Compound	Method	Remark	Adsorption energy, with more negative values meaning stronger binding [eV]	Formation energy relative to CH4(g), H2O(g) and H2(g) [eV]
CH3CHCHC(CH3)O adsorbed on Al/Ni-terminated NiAl(110)	r2SCAN+rVV10//rev-vdW-DF2	the same calculation in rev-vdW-DF2 missed its lab check	-1.58	4.50